DFT results

Calculations on amorphous Ga11Te89 with r2SCAN+rVV10 (remark: a learned potential made the glass) yield a density of 5.612 g/cm³, a Young's modulus of 20.0 GPa, a mean coordination of 2.50, a mean bond length of 2.779 Å and a formation energy of 0.0108 eV/atom.
With r2SCAN with HSE06's shift, we obtain for amorphous 81TiO2–19SiO2 (mol%) (remark: a learned potential made the glass) a calculated Tauc gap of 4.19 eV and a refractive index at 633 nm of 2.214.
Calculations on amorphous Hf0.63Zr0.37O1.217N0.522 with r2SCAN+rVV10 (remark: a learned potential made the glass) yield a density of 8.172 g/cm³, a Young's modulus of 151 GPa, a mean coordination of the cations of 6.14, a mean bond length of 2.137 Å and a formation energy of -3.05 eV/atom.
With r2SCAN with HSE06's shift, we obtain for amorphous 62.7HfO2–30.7La2O3–6.5ZrO2 (mol%) (remark: a learned potential made the glass) a calculated Tauc gap of 5.34 eV and a refractive index at 633 nm of 2.064.
Calculations on amorphous Si0.41B0.24Al0.18La0.17O1.283N0.282 with DFT (r2SCAN) (remark: a learned potential made the glass) yield a static dielectric constant of 8.57.
With DFT (r2SCAN), we obtain for amorphous Zr46Y20Si19Hf15 oxide (remark: a learned potential made the glass) a static dielectric constant of 19.1.
Calculations on amorphous 55Al2O3–23.3SiO2–21.7CaO (mol%) with DFT (r2SCAN) (remark: a learned potential made the glass) yield a static dielectric constant of 8.20.
Calculations on amorphous 58.7Al2O3–41.3SiO2 (mol%) with a learned potential yield a density of 2.739 g/cm³, a number density of 81.32 atoms/nm³ and a mean coordination of the cations of 4.32.
With r2SCAN with HSE06's shift, we obtain for amorphous 75In2O3–25Ga2O3 (mol%) (remark: a learned potential made the glass) a refractive index at 633 nm of 2.093.
Calculations on amorphous Ge22Te78 with r2SCAN+rVV10 (remark: a learned potential made the glass) yield a Young's modulus of 19.3 GPa and a formation energy of 0.0769 eV/atom.
With r2SCAN with HSE06's shift, we obtain for amorphous 64.2SiO2–21.2Li2O–14.5TiO2 (mol%) (remark: a learned potential made the glass) a calculated Tauc gap of 4.73 eV and a refractive index at 633 nm of 1.653.
With r2SCAN+rVV10, we obtain for amorphous 67.1SiO2–22La2O3–11MgO (mol%) (remark: a learned potential made the glass) a density of 4.129 g/cm³, a Young's modulus of 74.2 GPa, a mean coordination of the cations of 5.26, a mean bond length of 2.106 Å and a formation energy of -3.29 eV/atom.
Calculations on amorphous Si0.62B0.38O0.868N0.628 with DFT (r2SCAN) (remark: a learned potential made the glass) yield a static dielectric constant of 4.70.
With r2SCAN+rVV10, we obtain for amorphous Ge30As10Te60 (remark: a learned potential made the glass) a density of 5.295 g/cm³, a Young's modulus of 21.7 GPa, a mean coordination of 2.72, a mean bond length of 2.650 Å and a formation energy of 0.0643 eV/atom.
Calculations on amorphous 38.9HfO2–32.2ZrO2–11.1Al2O3–17.8SiO2 (mol%) with DFT (r2SCAN) (remark: a learned potential made the glass) yield a static dielectric constant of 15.3.
Calculations on amorphous Sb12As8Ge7S73 with DFT (r2SCAN) (remark: a learned potential made the glass) yield a static dielectric constant of 9.95.
With r2SCAN+rVV10, we obtain for amorphous Si0.94Ca0.06O0.739N0.801 (remark: a learned potential made the glass) a density of 2.832 g/cm³, a Young's modulus of 169 GPa, a mean coordination of the cations of 4.16, a mean bond length of 1.770 Å and a formation energy of -1.92 eV/atom.
With DFT (r2SCAN), we obtain for amorphous Ge23Sb18Si18Se41 (remark: a learned potential made the glass) a static dielectric constant of 14.8.
With r2SCAN with HSE06's shift, we obtain for amorphous Sb45Te55 (remark: a learned potential made the glass) a refractive index at 1550 nm of 5.075.
Calculations on amorphous 63.6SnO2–11In2O3–20.8ZrO2–4.6Al2O3 (mol%) with DFT (r2SCAN) (remark: a learned potential made the glass) yield a static dielectric constant of 15.1.
With r2SCAN with HSE06's shift, we obtain for amorphous Sb38As7S55 (remark: a learned potential made the glass; this method failed a lab check: Tauc gap, between like materials) a calculated Tauc gap of 1.60 eV.
Calculations on amorphous 52La2O3–48Al2O3 (mol%) with r2SCAN+rVV10 (remark: a learned potential made the glass) yield a density of 5.036 g/cm³, a Young's modulus of 93.0 GPa, a mean coordination of the cations of 5.62, a mean bond length of 2.244 Å and a formation energy of -3.51 eV/atom.
With r2SCAN with HSE06's shift, we obtain for amorphous Hf0.72Mg0.23Al0.05O1.122N0.415 (remark: a learned potential made the glass) a calculated Tauc gap of 3.81 eV and a refractive index at 633 nm of 2.196.
With r2SCAN with HSE06's shift, we obtain for amorphous 33.3Ga2O3–66.7SnO2 (mol%) (remark: a learned potential made the glass) a calculated Tauc gap of 2.59 eV and a refractive index at 633 nm of 2.005.
Calculations on amorphous 64.9SiO2–14.2La2O3–12.2Y2O3–8.8Al2O3 (mol%) with r2SCAN+rVV10 (remark: a learned potential made the glass) yield a density of 3.978 g/cm³, a Young's modulus of 83.8 GPa, a mean coordination of the cations of 5.22, a mean bond length of 2.075 Å and a formation energy of -3.37 eV/atom.
With r2SCAN+rVV10, we obtain for amorphous Si0.87Al0.13O0.578N0.904 (remark: a learned potential made the glass) a density of 2.901 g/cm³, a Young's modulus of 192 GPa, a mean coordination of the cations of 4.04, a mean bond length of 1.722 Å and a formation energy of -1.76 eV/atom.
With r2SCAN with HSE06's shift, we obtain for amorphous Ge37As16S25Se22 (remark: a learned potential made the glass) a refractive index at 1550 nm of 3.045.
Calculations on amorphous 79.5SiO2–20.5B2O3 (mol%) with r2SCAN with HSE06's shift (remark: a learned potential made the glass) yield a calculated Tauc gap of 8.28 eV and a refractive index at 633 nm of 1.448.
With DFT (r2SCAN), we obtain for amorphous Si50B25Na25 oxide (remark: a learned potential made the glass) a static dielectric constant of 4.86.
With r2SCAN with HSE06's shift, we obtain for amorphous 75SiO2–14ZnO–11MgO (mol%) (remark: a learned potential made the glass) a calculated Tauc gap of 5.34 eV and a refractive index at 633 nm of 1.532.
With r2SCAN with HSE06's shift, we obtain for amorphous Hf59Y35Ti6 oxide (remark: a learned potential made the glass) a calculated Tauc gap of 4.87 eV and a refractive index at 633 nm of 2.058.
With r2SCAN with HSE06's shift, we obtain for amorphous 48.9SnO2–24.5ZnO–20.2ZrO2–6.4In2O3 (mol%) (remark: a learned potential made the glass) a refractive index at 633 nm of 2.071.